First-principles data

| Compound | Space group | Case | Theory | Result |
|---|---|---|---|---|
| Eu3Sn2Se2Te3 | C2/m, monoclinic | in the Cd3Sn2Se2Te3 lattice | HSE | highest spin moment of any atom 6.914 μ_B |
| KAgMnCl6 | P312, trigonal | - | r²SCAN | volume per atom 28.0 A^3/atom |
| CaCuBi | Pnma, orthorhombic | - | GGA-PBEsol | lowest optical phonon frequency at Γ (imaginary shown as negative) 42.05 cm-1 |
| InAl2B2Sb4P | Imm2, orthorhombic | - | MACE-MPA-0 (machine-learned potential) | Debye temperature derived from elastic moduli 277.8 K |